According to harmonic transition-state theory on rev-vdW-DF2, the elementary step CH$_{3}$CH(CH$_{3}$)OH* → CH$_{3}$C(CH$_{3}$)OH* + H* on CO-covered Rh(111) with 9.9 preadsorbed CO per nm² (1.01 nm² cell) (remark: this method missed its lab check on clean surfaces' barriers; the barrier may be too low, as DFT didn't follow the whole path; may be too fast, as any rise to the separated fragments isn't counted) has a log10 of the forward rate constant in s⁻¹ (200 °C) of 7.7, a log10 of the forward rate constant in s⁻¹ (300 °C) of 8.7 and a log10 of the forward rate constant in s⁻¹ (400 °C) of 9.3.

At the harmonic transition-state theory on optB88-vdW//rev-vdW-DF2 level, the reaction AlH3F* + RuF4* → RuHF4* + AlH2F* on Ru(0001) (remark: the same calculation in rev-vdW-DF2 missed its lab check on barriers; only an estimate, as no saddle converged) shows a log10 of the forward rate constant in s⁻¹ (200 °C, per site at unit coverages) of -6.3, a log10 of the forward rate constant in s⁻¹ (300 °C, per site at unit coverages) of -3.0, a log10 of the forward rate constant in s⁻¹ (400 °C, per site at unit coverages) of -0.8 and a log10 of the backward rate constant in s⁻¹ (300 °C, per site at unit coverages) of 1.2.

According to harmonic transition-state theory on rev-vdW-DF2, breakdown of CCO already adsorbed on molybdenum (321) into CO* and adsorbed C (remark: this method missed its lab check on barriers) has a log10 of the forward rate constant in s⁻¹ (200 °C) of 4.3, a log10 of the forward rate constant in s⁻¹ (300 °C) of 5.8, a log10 of the forward rate constant in s⁻¹ (400 °C) of 6.9 and a log10 of the backward rate constant in s⁻¹ (300 °C, per site at unit coverages) of 5.2.

At the harmonic transition-state theory on rev-vdW-DF2 level, formation of cyclo[C(CH$_{2}$)CCHCHCH]* and H* from cyclo[C(CH$_{2}$)CHCHCHCH]* on the Al$_{3}$Sc(111) facet with Al/Sc termination (remark: this method missed its lab check on barriers) shows a log10 of the forward rate constant in s⁻¹ (200 °C) of -1.3, a log10 of the forward rate constant in s⁻¹ (300 °C) of 1.2, a log10 of the forward rate constant in s⁻¹ (400 °C) of 3.0, a log10 of the backward rate constant in s⁻¹ (300 °C, per site at unit coverages) of 1.2 and a log10 of the reaction probability per collision from the gas (300 °C) of 0.0.

According to harmonic transition-state theory on r2SCAN+rVV10//rev-vdW-DF2, dissociation of adsorbed CH$_{2}$CH into CH$_{2}$C* and H* on Si-terminated Mo$_{5}$Si$_{3}$(110) (remark: the same calculation in rev-vdW-DF2 missed its lab check on barriers; the barrier may be too low, as DFT didn't follow the whole path) has a log10 of the forward rate constant in s⁻¹ (200 °C) of 6.2, a log10 of the forward rate constant in s⁻¹ (300 °C) of 7.4, a log10 of the forward rate constant in s⁻¹ (400 °C) of 8.3 and a log10 of the backward rate constant in s⁻¹ (300 °C, per site at unit coverages) of 3.9.

According to harmonic transition-state theory on RPBE//rev-vdW-DF2, the reaction Ni(cyclo[CCHCHCHCH])(NO)* → Ni(NO)* + cyclo[CCHCHCHCH]* on Ni/Si-terminated NiSi(111) has a log10 of the forward rate constant in s⁻¹ (200 °C) of 6.5, a log10 of the forward rate constant in s⁻¹ (300 °C) of 7.9, a log10 of the forward rate constant in s⁻¹ (400 °C) of 8.9 and a log10 of the backward rate constant in s⁻¹ (300 °C, per site at unit coverages) of 1.9.

According to harmonic transition-state theory on r2SCAN+rVV10//rev-vdW-DF2, the formation of Hhfac* and OOH* from hfac* and H$_{2}$O$_{2}$* on Ir(111) (Hhfac: hexafluoroacetylacetone (enol), hfac: hexafluoroacetylacetonate) (remark: the same calculation in rev-vdW-DF2 missed its lab check on barriers; a lower minimum lies just before the saddle) has a log10 of the forward rate constant in s⁻¹ (200 °C, per site at unit coverages) of 12.9, a log10 of the forward rate constant in s⁻¹ (300 °C, per site at unit coverages) of 12.8 and a log10 of the forward rate constant in s⁻¹ (400 °C, per site at unit coverages) of 12.7.

At the harmonic transition-state theory on rev-vdW-DF2 level, the reaction COOH* → CO2* + H* on Pt(111) (remark: this method missed its lab check on barriers) shows a log10 of the forward rate constant in s⁻¹ (200 °C) of 7.5, a log10 of the forward rate constant in s⁻¹ (300 °C) of 8.6, a log10 of the forward rate constant in s⁻¹ (400 °C) of 9.4 and a log10 of the backward rate constant in s⁻¹ (300 °C, per site at unit coverages) of 5.0.

At the harmonic transition-state theory on optB88-vdW//rev-vdW-DF2 level, the reaction TaCp(CO)4* → Ta(cyclo[CCHCHCHCH])(CO)4* + H* on Al-terminated Al3Ta(110) (remark: the same calculation in rev-vdW-DF2 missed its lab check on barriers) shows a log10 of the forward rate constant in s⁻¹ (200 °C) of -0.1, a log10 of the forward rate constant in s⁻¹ (300 °C) of 2.3, a log10 of the forward rate constant in s⁻¹ (400 °C) of 4.1, a log10 of the backward rate constant in s⁻¹ (300 °C, per site at unit coverages) of -0.9 and a log10 of the reaction probability per collision from the gas (300 °C) of -8.6.

At the harmonic transition-state theory on rev-vdW-DF2 level, NHCHCHN* → NCHCHN* + H* on Al/Ni-terminated NiAl(110) (remark: this method missed its lab check on barriers) shows a log10 of the forward rate constant in s⁻¹ (200 °C) of 3.2, a log10 of the forward rate constant in s⁻¹ (300 °C) of 4.9, a log10 of the forward rate constant in s⁻¹ (400 °C) of 6.0 and a log10 of the backward rate constant in s⁻¹ (300 °C, per site at unit coverages) of 3.1.

According to harmonic transition-state theory on optB88-vdW//rev-vdW-DF2, the reaction SiHF$_{3}$(a) → SiHF$_{2}$(a) + F(a) on IrSi(011), Si termination, b < a < c axis convention (remark: the same calculation in rev-vdW-DF2 missed its lab check on barriers; the path may rise further; only an estimate, as no saddle converged; further bonds break past the saddle) has a log10 of the forward rate constant in s⁻¹ (200 °C) of 10.3, a log10 of the forward rate constant in s⁻¹ (300 °C) of 10.6, a log10 of the forward rate constant in s⁻¹ (400 °C) of 10.7, a log10 of the backward rate constant in s⁻¹ (300 °C, per site at unit coverages) of 0.5 and a log10 of the reaction probability per collision from the gas (300 °C) of -2.1.

At the harmonic transition-state theory on r2SCAN+rVV10//rev-vdW-DF2 level, the reaction CH2CCH* + O* → CH2CC* + OH* on Cu(111) (remark: the same calculation in rev-vdW-DF2 missed its lab check on barriers) shows a log10 of the forward rate constant in s⁻¹ (200 °C, per site at unit coverages) of 4.9, a log10 of the forward rate constant in s⁻¹ (300 °C, per site at unit coverages) of 6.3, a log10 of the forward rate constant in s⁻¹ (400 °C, per site at unit coverages) of 7.3 and a log10 of the backward rate constant in s⁻¹ (300 °C, per site at unit coverages) of 4.3.

At the harmonic transition-state theory on r2SCAN+rVV10//rev-vdW-DF2 level, the reaction CH3C(O)CHCCH* → CH3CCHCCH* + O* on Al/Ir-terminated IrAl(110) (remark: the same calculation in rev-vdW-DF2 missed its lab check on barriers) shows a log10 of the forward rate constant in s⁻¹ (200 °C) of 1.3, a log10 of the forward rate constant in s⁻¹ (300 °C) of 3.2, a log10 of the forward rate constant in s⁻¹ (400 °C) of 4.6 and a log10 of the backward rate constant in s⁻¹ (300 °C, per site at unit coverages) of 2.9.

At the harmonic transition-state theory on rev-vdW-DF2 level, the reaction AlH2(hfac)* → AlH2* + hfac* on Al-terminated θ-CuAl2(001) (hfac: hexafluoroacetylacetonate) (remark: this method missed its lab check on barriers; DFT didn't follow the whole path) shows a log10 of the forward rate constant in s⁻¹ (200 °C) of 3.6, a log10 of the forward rate constant in s⁻¹ (300 °C) of 5.3, a log10 of the forward rate constant in s⁻¹ (400 °C) of 6.4 and a log10 of the reaction probability per collision from the gas (300 °C) of 0.0.

According to harmonic transition-state theory on rev-vdW-DF2, the reaction of adsorbed SiN(CH$_{3}$)$_{2}$ with adsorbed H to give adsorbed HN(CH$_{3}$)$_{2}$ and adsorbed Si on the Si-terminated (111) surface of NiSi$_{2}$ (remark: this method missed its lab check on barriers; the saddle is only one stage's, and another may be higher; DFT didn't follow the whole path) has a log10 of the forward rate constant in s⁻¹ (200 °C, per site at unit coverages) of 4.3, a log10 of the forward rate constant in s⁻¹ (300 °C, per site at unit coverages) of 6.0, a log10 of the forward rate constant in s⁻¹ (400 °C, per site at unit coverages) of 7.2 and a log10 of the backward rate constant in s⁻¹ (300 °C, per site at unit coverages) of 6.7.

At the harmonic transition-state theory on RPBE//rev-vdW-DF2 level, N(CH$_{3}$)$_{3}$ transfer from adsorbed Al(N(CH$_{3}$)$_{3}$) to the Co(0001) surface leaving a bare Al adatom shows a log10 of the forward rate constant in s⁻¹ (200 °C) of 3.3, a log10 of the forward rate constant in s⁻¹ (300 °C) of 5.1, a log10 of the forward rate constant in s⁻¹ (400 °C) of 6.3 and a log10 of the backward rate constant in s⁻¹ (300 °C, per site at unit coverages) of 12.9.